First-principles data

B2GP-PLYP-D3(BJ)//ωB97X-D3(BJ) run on gas-phase dissociation ZnCl(OiPr) → ZnCl + OiPr (remark: not checked against measurements) finished: bond dissociation energy at 0 K = 3.65 eV
B2GP-PLYP-D3(BJ)//ωB97X-D3(BJ) run on gas-phase dimer dissociation [CuH]2 → 2 CuH (remark: not checked against measurements) finished: bond dissociation energy at 0 K = 1.36 eV
ωB97M-V//ωB97X-D3(BJ) run on gas-phase dissociation InMe2(dmp) → InMe(dmp) + CH3, dmp: 3-dimethylaminopropyl (remark: not checked against measurements) finished: bond dissociation energy at 0 K = 2.86 eV
PBE0-D3(BJ)//ωB97X-D3(BJ) run on vapor-phase elimination of atomic I from GaBrI to give GaBr (remark: not checked against measurements) finished: bond dissociation energy at 0 K = 1.09 eV
r2SCAN-D4//ωB97X-D3(BJ) run on vapor-phase elimination of atomic Cl from TiHCl to give TiH (remark: not checked against measurements) finished: bond dissociation energy at 0 K = 4.85 eV
PBE0-D3(BJ)//ωB97X-D3(BJ) run on vapor-phase elimination of atomic H from FeH(CO) to give Fe(CO) (remark: not checked against measurements; a ground state's spin is unsure) finished: bond dissociation energy at 0 K = 3.05 eV
CCSD(T)//ωB97X-D3(BJ) run on the gas-phase dissociation Se(SiH3)Cl → SeCl + SiH3 (remark: not checked against measurements) finished: bond dissociation energy at 0 K = 2.98 eV
ωB97M-V//ωB97X-D3(BJ) run on the gas-phase dissociation SbEt → Sb + C2H5 (remark: not checked against measurements) finished: bond dissociation energy at 0 K = 1.94 eV
ωB97M-V//ωB97X-D3(BJ) run on the gas-phase dissociation CF3CHO → CF3 + HCO, parent molecule: trifluoroacetaldehyde (remark: not checked against measurements) finished: bond dissociation energy at 0 K = 3.55 eV
CCSD(T)//ωB97X-D3(BJ) run on the gas-phase dissociation RhBr(CO)3 → RhBr(CO)2 + CO (remark: not checked against measurements) finished: bond dissociation energy at 0 K = 1.37 eV
PBE0-D3(BJ)//ωB97X-D3(BJ) run on the gas-phase dissociation CrF → Cr + F (remark: not checked against measurements) finished: bond dissociation energy at 0 K = 4.76 eV
B2GP-PLYP-D3(BJ)//ωB97X-D3(BJ) run on the gas-phase dissociation ReOCl3 → ReOCl2 + Cl (remark: not checked against measurements) finished: bond dissociation energy at 0 K = 3.11 eV
B2GP-PLYP-D3(BJ)//ωB97X-D3(BJ) run on the gas-phase dissociation Si(NMe2)3(OEt) → Si(NMe2)3 + OEt (remark: not checked against measurements; a structure keeps a stray imaginary mode) finished: bond dissociation energy at 0 K = 5.17 eV
ωB97M-V//ωB97X-D3(BJ) run on the gas-phase dissociation GeHBr3 → GeBr3 + H (remark: not checked against measurements) finished: bond dissociation energy at 0 K = 3.13 eV
B2GP-PLYP-D3(BJ)//ωB97X-D3(BJ) run on gas-phase dissociation TaCl4(NEt2) → TaCl4 + NEt2 (remark: not checked against measurements) finished: bond dissociation energy at 0 K = 3.56 eV
PBE0-D3(BJ)//ωB97X-D3(BJ) run on vapor-phase elimination of atomic Cl from HfClBr2 to give HfBr2 (remark: not checked against measurements) finished: bond dissociation energy at 0 K = 5.23 eV